When a surface O atom (bonded to H, and to C of the adsorbate; accepting an H bond from O, donating an H bond to O; 1.4 Å above the adsorbate-free surface's top heavy atom) beside reacted acetone (turned into C3H7O2 (with OH from the slab, on Ti)) on hydroxylated (001) face of anatase-phase TiO2 bearing 4.7 terminal OH groups per square nanometer (adsorbed at an areal density of 0.78/nm²) is calculated with r²SCAN+rVV10 (remark: the real surface's full reconstruction is left out; other products may be lower), the oxygen–hydrogen bond length is 0.97 Å, the bond length between surface O and adsorbate C is 1.42 Å, the H···A contact length of the accepted hydrogen bond (D = O) is 1.67 Å and the r(H···O) as hydrogen-bond donor is 2.07 Å. We ran PBEsol at r²SCAN's lattice on a complex of Ag replacing Zn and Si replacing Zn in zincite (ZnO) (charge +2, C1 symmetry, local vibrational mode: the 3rd highest of 4) (remark: its lab check passed, but had no case like this) and found that its harmonic frequency ω is 785 1/cm. We ran r²SCAN on r²SCAN+rVV10 geometries on 2H-phase WSe2 (P63/mmc) with 4.17% Ti-for-W substitution (dopant concentration 6.7×10²⁰ cm⁻³) (bulk layered solid, periodic dopant array in the neutral charge state, lattice constrained to that of the undoped solid (r2SCAN+rVV10)) (remark: not checked against measurements) and found that its SOC-induced change in E_VBM − EF (undoped host, rigid-band approximation, same hole concentration) is -0.048 eV. We ran LAK on r²SCAN geometries on an O atom (bonded to 2 Ga and 1 Zn at 1.81 to 1.94 Å) in amorphous In-Ga-Zn oxide (In:Ga:Zn = 1:3:2) (defect-free, quenched sample 8) (remark: such values missed their lab check; a learned potential made the glass) and found that its ¹⁷O quadrupole coupling constant (C_Q) is 5.26 MHz. When one Sb interstitial in carbon-doped oxide (SiCOH) with a methyl-to-Si ratio of 1/3 (q = +2, midgap Fermi level, mean over the most stable site in each supercell) is calculated with HSE06 on r²SCAN geometries (remark: not checked against measurements; the glass is a bond-switching model), the solution energy referenced to the isolated Sb atom is 2.55 eV. We ran HSE06 on r²SCAN geometries on an O atom (of a hydroxyl; neighbours Zn at 1.92 Å (which has 4 O), Zn at 2.08 Å (5 O), Zn at 2.09 Å (4 O); H at 1.003 Å; 1.0 Å from the defect) at interstitial H (charge +1; as a hydroxyl; nearest metals Zn at 2.5 Å, Zn at 2.6 Å, Zn at 2.6 Å, Zn at 2.7 Å and Zn at 2.7 Å) in amorphous Ga-Zn oxide (Ga:Zn = 1:5) (remark: such values missed their lab check; a learned potential made the glass; includes a lasting rearrangement of the glass) and found that its ¹⁷O quadrupole coupling constant (C_Q) is -4.33 MHz and its quadrupolar asymmetry parameter ηQ is 0.41. We ran RPBE ΔSCF on r²SCAN+rVV10 geometries on a Cl atom (bonded to Si) of intact adsorbed SiCl2 on clean Ir(111) surface (adsorbed at an areal density of 0.98/nm²) (remark: not checked against measurements; at best metastable, as a reacted form is lower) and found that its BE(Cl 2p3/2) + Φ(adsorbate-free surface) − BE(Cl 2p3/2, Cl bonded to Si in SiCl2 gas) is -1.80 eV. When CH3CH(CH2)NCCH3/CoSi2(110) with mixed Co/Si termination is calculated with RPBE//rev-vdW-DF2 (remark: the same calculation in rev-vdW-DF2 missed its lab check), the E_form (ref. CH4(g), NH3(g), H2(g)) is 5.56 eV.